Calculated properties

Within r²SCAN+U, GaAlV2O6 [R3] is found to have an effective mass of electrons in the (001) plane of 6.9 m0 and an electron effective mass along [001] of 6.4 m0.

Li₃CuHf₂Se₆ [No. 12] was studied in r2SCAN, where its distance to the convex hull equals 59 meV atom⁻¹, its cohesion energy equals 4.34 eV atom⁻¹, its ρ_calc equals 6.29 g/cm3 and its formation energy per atom including spin-orbit coupling equals -1.300 eV atom⁻¹.

Within r2SCAN, Y5MgAu4 [P4/mmm] is found to have a L* of 73, an a* value of 4, a color parameter b* of 7 and a C* (CIELAB color) of 8.

Within r2SCAN, LaCeSi [No. 139] is found to have a mean La Bader volume of 26.2 Å3, a mean Ce Bader volume of 24.4 Å3 and a mean Si Bader volume of 32.3 Å3.

Within r2SCAN, ZrCu₃Al₂ [No. 191] is found to have a resistivity–mean free path product along the worst axis of 14.9 ×10⁻¹⁶ Ω m² and a degree of transport spin polarisation of -8 %.

Within r2SCAN, ordered LaCuGe₀.₅Si₀.₅ [No. 187] is found to have a DOS at the Fermi level of 0.24 per eV per atom.

Na4Dy3PuS8 [R-3m] was studied in r2SCAN, where its splitting between the top valence band and the next same-spin band equals 0.05 eV and its absolute energy difference between the majority- and minority-spin VBMs equals 1.45 eV.

Nb₂VAlB₈ [No. 191] was studied in r2SCAN, where its number of electrons in occupied 2p states per B atom equals 2.6 and its mean energy of the filled boron 2p states measured from the Fermi level equals -6.02 eV.

Within r²SCAN shifted to the HSE06 gap, ZnBeO₂ [No. 122] is found to have an index of refraction at 589 nm for light polarized perpendicular to the c-axis of 1.85 and a refractive index at 589 nm for light polarized along c of 1.83.

Within r²SCAN+rVV10, C4H12BrP [P63mc] is found to have a mean C Bader volume of 13.4 Å3, a mean H Bader volume of 6.5 Å3, a mean P Bader volume of 6.0 Å3 and a mean Br Bader volume of 42.5 Å3.

Ti₄NbFe₅ [No. 123] was studied in r2SCAN, where its calculated bandgap energy equals 0.00 eV.

KBBr₃ [No. 14] was studied in r²SCAN+rVV10 shifted to the HSE06 gap, where its optical absorption edge at 1 μm⁻¹ (direct transitions only) equals 5.70 eV, its calculated absorption onset relative to the band gap equals 0.15 eV, its optical absorption edge at 10 μm⁻¹ (direct transitions only) equals 5.86 eV, its direct contribution to the absorption coefficient at 589 nm equals 0.00 per μm and its limiting efficiency of a 0.5-micrometre-thick solar cell based on the direct absorption spectrum equals 0.0 %.

Within r2SCAN, Ca₂Ir₃Al [No. 194] is found to have a PDOS(E_F) of calcium 3d orbitals per eV per atom of Ca of 0.22, a PDOS(E_F) of iridium 5d orbitals per eV per atom of Ir of 0.65 and a PDOS(E_F) of aluminum 3p orbitals per eV per atom of Al of 0.31.

Within r²SCAN+rVV10, RbNbS₃ [No. 36] is found to have a conduction-band effective mass along a of 0.66 m0, an electron effective mass along [001] of 0.76 m0 and an electron effective mass along b of 4.1 m0.

AuSb2Se [C2/m] was studied in r2SCAN, where its mean Bader effective charge Q_B of Au equals -0.72 e, its mean Bader effective charge Q_B of Sb equals 0.65 e and its mean Bader effective charge Q_B of Se equals -0.58 e.

KNiIrF6 [Imma] was studied in r²SCAN+U, where its electron band mass equals 3.40 m0.

Within r2SCAN, DyBe₁₃ [No. 226] is found to have an imaginary part of the dielectric constant due to interband transitions at 3 eV of 13 and an imaginary part of the dielectric constant due to interband transitions at 5 eV of 12.

Within r²SCAN shifted to the HSE06 gap, BiSnF₅ [No. 8] is found to have a RI at 589 nm (vibration direction 18° from a) of 1.83, a n(589 nm) at 41° from c of 1.87 and a refractive index for 589 nm light polarised parallel to the b-axis of 1.90.

FrCmTe2 [P63/mmc] was studied in r²SCAN+rVV10, where its distance to the convex hull equals 0.0 meV atom⁻¹, its ρ_calc equals 7.34 g/cm3, its net magnetic moment equals 0.00 μB per formula unit and its formation energy per atom including spin-orbit coupling equals -1.525 eV atom⁻¹.

Within r²SCAN+rVV10, C₇H₅Br₂NO₂ [No. 2] is found to have a number of electrons in occupied 2p states per N atom of 3.2, a mean energy of the filled nitrogen 2p states measured from the valence band edge of -5.01 eV, a number of electrons in occupied 4p states per Br atom of 5.0 and a mean energy of the filled bromine 4p states measured from the valence band edge of -2.65 eV.

La₁₂Sn₅S₂₈ [No. 1] was studied in r²SCAN+rVV10, where its effective mass of holes at an angle of 3° to [011̄] equals 3.3 m0, its hole eff. mass (4° from a) equals 5.5 m0 and its effective mass of holes at an angle of 5° to [11̄1̄] equals 8.2 m0.

Ni5GaAs2 [Immm] was studied in r2SCAN, where its gallium electric field gradient (V_zz) equals 7.19 ×10²¹ V/m², its η_Q(Ga) equals 0.14, its magnitude of e²qQ/h at the Ga site equals 29.7 MHz, its position of the highest-frequency peak in the gallium NQR spectrum equals 14.9 MHz, its arsenic electric field gradient (V_zz) equals -12.2 ×10²¹ V/m² and its η_Q(As) equals 0.23.

Within r2SCAN, La₅Ru₃Zn₂ [No. 199] is found to have a 11 component of the elastic stiffness tensor in Voigt notation of 109 GPa, a 12 component of the elastic stiffness tensor in Voigt notation of 55.4 GPa and a 44 component of the elastic stiffness tensor in Voigt notation of 15.2 GPa.

TiNiCuZn [F-43m] was studied in r2SCAN, where its imaginary part of the dielectric constant due to interband transitions at 3 eV equals 14 and its imaginary part of the dielectric constant due to interband transitions at 5 eV equals 6.2.

SrMnBr₄ [No. 66] was studied in r²SCAN+U+rVV10, where its closest Mn–Br contact distance equals 2.70 Å and its closest Sr–Br contact distance equals 3.00 Å.

CsGdBeF6 [P21/m] was studied in r2SCAN, where its closest Be–F contact distance equals 1.55 Å, its closest Gd–F contact distance equals 2.30 Å and its closest Cs–F contact distance equals 2.98 Å.

C6H6FN [Pca21] was studied in HSE06, where its calculated bandgap energy equals 3.63 eV.

Within r2SCAN, Sc₂ZrS₃ [No. 194] is found to have a L* of 82, an a* value of -1, a color parameter b* of 14 and a C* (CIELAB color) of 14.

CrPd₉Zn₂ [No. 123] was studied in r2SCAN, where its DOS at the Fermi level equals 1.04 per eV per atom.

AgSn₄(PO₄)₆ [No. 2] was studied in r2SCAN, where its 24 component of the elastic stiffness tensor in Voigt notation equals -6.6 GPa, its 25 component of the elastic stiffness tensor in Voigt notation equals -9.1 GPa, its 26 component of the elastic stiffness tensor in Voigt notation equals -2.2 GPa, its 34 component of the elastic stiffness tensor in Voigt notation equals 4.3 GPa, its 35 component of the elastic stiffness tensor in Voigt notation equals -6.0 GPa and its 36 component of the elastic stiffness tensor in Voigt notation equals -7.6 GPa.

Y₂SnF₈ [No. 12] was studied in r²SCAN shifted to the HSE06 gap, where its n(0) equals 1.68, its electronic part of the relative permittivity (ε_el) equals 2.83, its optical constant n at 589 nm equals 1.71, its long-wavelength Δn equals 0.024, its Δn at 589 nm equals 0.023 and its reciprocal dispersive power equals 46.

Within r2SCAN, Ca₄IrCu [No. 15] is found to have a 450 nm reflectance of 43 %, a 550 nm reflectance of 55 %, a 633 nm reflectance of 58 % and a 650 nm reflectance of 59 %.